{"formula": "Mn6OsPtN2", "sg": "No. 123", "xc": "PET-OMat-S (machine-learned potential)", "single-crystal elastic constant C44 [GPa]": 75.18, "VRH Poisson's ratio": 0.250, "speed of sound (longitudinal, polycrystalline) [km/s]": 4.685, "transverse sound velocity v_t of the polycrystalline aggregate [km/s]": 2.703, "Debye temperature from elastic wave velocities [K]": 395.6}
{"formula": "Ti3Zn", "sg": "Pm-3m", "xc": "PBEsol", "single-crystal elastic constant C44 [GPa]": 68.56, "VRH Poisson's ratio": 0.291, "speed of sound (longitudinal, polycrystalline) [km/s]": 5.958, "transverse sound velocity v_t of the polycrystalline aggregate [km/s]": 3.234, "Debye temperature from elastic wave velocities [K]": 430.6}
{"formula": "metallic silver", "sg": "No. 225", "experiment": "C44 45.4 GPa (fcc, single crystal, 298 K, adiabatic), Poisson's ratio 0.367 (fcc), longitudinal speed of sound 3.65 km/s (isotropic), transverse speed of sound 1.61 km/s (isotropic), Debye temperature 214 K (from elastic constants, from experimental elastic constants)", "xc": "optB88-vdW", "single-crystal elastic constant C44 [GPa]": 41.83, "VRH Poisson's ratio": 0.372, "speed of sound (longitudinal, polycrystalline) [km/s]": 3.654, "transverse sound velocity v_t of the polycrystalline aggregate [km/s]": 1.651, "Debye temperature from elastic wave velocities [K]": 212.7}
{"formula": "YPbPTe", "sg": "No. 123", "xc": "vdW-DF-cx", "single-crystal elastic constant C44 [GPa]": 18.11, "VRH Poisson's ratio": 0.262, "speed of sound (longitudinal, polycrystalline) [km/s]": 4.092, "transverse sound velocity v_t of the polycrystalline aggregate [km/s]": 2.325, "Debye temperature from elastic wave velocities [K]": 252.9}